the reaction Ru(acac)2(CO)2* + O* → Ru(CH3C(O)CHC(CH2)O)(acac)(CO)2* + OH* on Ru(0001), acac: acetylacetonate
functional: optB88-vdW//rev-vdW-DF2
remark: this method puts whole depositions too far uphill
ΔE_rxn (species adsorbed separately): -0.82 eV

clean Mo(110), reaction PhSH → SPh* + H* (by S-H scission; PhSH = benzenethiol), A = 1.12 nm² per cell
functional: r2SCAN+rVV10
remark: not checked against measurements
energy of the adsorbed products relative to the separated reactants: -5.61 eV